BaGa3Al in I4mm | N12 (remark: doubtful: it includes the strain energy of another functional's geometry) | E$_{form}$ -0.40 eV atom⁻¹
Mn$_3$Co$_3$Si$_2$ in R3m, no. 160 | DFT (PBEsol) (remark: without LO-TO splitting) | highest phonon wavenumber at q = 0 (without LO–TO splitting) 346 cm-1